DFT results

At the DFT-PBEsol level, an ordered InTe$_{0.4}$Se$_{0.4}$S$_{0.2}$(11$\bar{2}$0) slab in R3m, #160 (6.2 Å thick film) shows a workfunction of 4.55 eV.
At the DFT-r2SCAN level, the (110) surface of Ti2Al3 in P4/m (17.7 Å film) shows a workfunction of 3.75 eV.